| Compound | Functional | Minimum interfacial distance [angstrom] | Interfacial dipole energy [eV] |
|---|---|---|---|
| P63/mmc Ti(10-11) on P4/nmm BiOCl(001) | r2SCAN+rVV10 | 2.44 | -2.78 |
| film of Mo (111) on Ge₂Sb₂Te₅ (0001) | r2SCAN+rVV10 | 2.73 | -0.105 |